crystal & space group & system & method & remark & E$_{vac}$ − E$_{VBM}$ [eV] \\
\hline
Ga4BAs3Sb2 & R3m & (11-20) surface, 4.0 Å film & r2SCAN & - & 5.3 \\
Hf$_2$ZrSnS$_8$ & C2/m & two-dimensional (2D) nanosheet, 2 monolayers & LDA & - & 6.6 \\
(0 1 0) TlHClBr surface & Cm & 7.5 Å thick film & HLE17 & - & 7.4 \\
YSc2N3 & Pmmn & (100) surface, 6.5 Å film & HSE06 & - & 3.6 \\
(11$\bar{2}$0) AcCuF$_6$ surface & R$\bar{3}$m & 10.7 Å thick film & r2SCAN & - & 9.2 \\
ordered Zr$_{0.25}$Ti$_{0.75}$Se$_2$ & - & two-dimensional (2D) nanosheet & HSE12 & - & 5.7 \\
ZrSnS$_2$Se$_2$ & C2/m & two-dimensional (2D) nanosheet, 2 monolayers & rVV10 & doubtful: the cells may differ in a second way, such as a distortion that only some of them made, so their differences needn't come from the stated change & 6.3 \\
(11$\bar{2}$0) AgAlSe$_2$ surface & R$\bar{3}$m & 3.7 Å thick film & PBEsol & - & 5.9 \\
(0 1 0) ordered PbS$_{0.25}$Se$_{0.75}$ surface & C2/m & 4.3 Å thick film & PBEsol & - & 4.8 \\
RbCdIrCl6 & P312 & (11-20) surface, 9.8 Å film & r2SCAN+rVV10 & - & 6.5 \\
(0 1 0) Cs$_2$K$_2$OsO$_4$ surface & C2/m & 6.4 Å thick film & r2SCAN & - & 1.5 \\
(1 1 0) half-Heusler LiZnAs surface & - & 8.3 Å thick film & r2SCAN & - & 4.1 \\